| compound | space group | system | method | remark | principal ²⁹Si hyperfine value (smallest in size) [MHz] | principal ²⁹Si hyperfine value (middle in size) [MHz] | principal ²⁹Si hyperfine value (largest in size) [MHz] |
|---|---|---|---|---|---|---|---|
| 4H-CSi | - | Be dopant on a Si site (Be_Si), 4H polytype, charge 0, spin 1, on the hexagonal site of Si, about Cs symmetry, nucleus: Si with 4 C at 1.87 to 1.90 Å, 1.87 Å from the atom with the most spin, mean of 2 alike, the lower in isotropic coupling's size of 2 such | HSE06 hybrid DFT | the isotropic part lacks core polarization | 8.61 | 10.8 | 11.5 |
| diamond cubic Si | Fd-3m | Au on Si's site next to In on Si's site, charge +1, spin 1/2, about Cs symmetry, nucleus: Si with 3 Si at 2.33 to 2.35 Å and 1 In at 2.54 Å, 6.27 Å from the atom with the most spin | HSE06 hybrid DFT | the isotropic part lacks core polarization | -6.76 | -6.96 | -28.0 |
| beta-Si3N4 | P63/m | Hf on Si's site next to P on Si's site, charge 0, spin 1/2, about C1 symmetry, nucleus: Si with 4 N at 1.73 to 1.74 Å, 4.61 Å from the atom with the most spin | HSE06 hybrid DFT | this charge is never the stable one; the isotropic part lacks core polarization | -58.2 | -58.5 | -70.1 |
| A-type La2O3 | - | Si dopant on a La site (Si_La), charge 0, spin 1/2, about Cs symmetry, nucleus: Si with 4 O at 1.65 to 1.68 Å, part of the defect, 3.95 Å from the atom with the most spin | HSE06 hybrid DFT | this charge is never the stable one; probably depends on the cell's size; the isotropic part lacks core polarization | -16.2 | -16.5 | -17.4 |